cadmium cyanamide (R3̄m), uniaxial strain ∥ [11̄00]: +1.5% by LDA → computed smallest direct gap 2.249 eV
Au₃ZnGa₂ (P4/mmm), at the lattice parameters of Ir₃ZnGa₂ by HSE12s → computed energy gap 0.00 eV